According to HSE06, the chlorine–tantalum complex (Cl<sub>O</sub>–Ta<sub>Zr</sub>) in m-zirconium(IV) oxide (charge +1, spin 1/2, on the O site with 3 Zr at a mean 2.09 Å, about C1 symmetry, nucleus: Zr with 7 O at 2.04 to 2.32 Å, 4.0 Å from the atom with the most spin) (remark: not checked against measurements) has a quadrupole coupling eQVzz/h of ⁹¹Zr of -23.3 MHz and a field-gradient asymmetry η of 0.76.